Calculated properties

## interstitial H in amorphous In-Nb oxide (In:Nb = 5:1)
HSE06 hybrid DFT results
remark: a learned potential made the glass; probably too shallow; leaves out levels buried in the valence band
standard deviation over sites of the occupied Kohn-Sham level of H, charge -1: 0.12 eV